Computed values

Compound & Space group & Case & Theory & Result \\
\hline
AuNiSb2 (gold nickel antimonide) & P-3m1 & (11-20) face, 8.4 Å film & PBE & mean distance to the nearest neighbour 2.595 Å; distance between the film's outermost nuclei 6.319 Å; shortest distance between two atoms 2.527 Å \\
Pt-Ga-Sn compound Pt6GaSn & P4/mmm & As_Sn, 1 in 4 & PBE & lattice constant a 3.998 Å; lattice constant c 7.997 Å; mean distance from the doped site to its 12 nearest neighbours 2.836 Å; change in volume per atom -0.236 % \\